First-principles data

Task: estimate the r2SCAN+U result for Sc3VO6 (R-3, no. 148) (remark: the magnetic order is undecided).
Answer: magnetization M 0.20 Bohr magnetons per atom

Task: estimate the the RPA on formation and cohesion (on r2SCAN's orbitals) result for Pt8In (I4/mmm, no. 139).
Answer: cohesive energy in the random-phase approximation 5.45 eV per atom

Q: What does r2SCAN give for a (103)-oriented Ag2AlBS4 surface (I-4, no. 82)?
A: The surface energy is 0.61 J/m2.

Q: What does r2SCAN give for ordered Ba0.5Sr0.5Al2O4 (P21, no. 4)?
A: The crystal density is 3.83 g/cm³, the energy relative to competing phases is 21 meV per atom and the cohesive energy per atom is 6.24 eV per atom.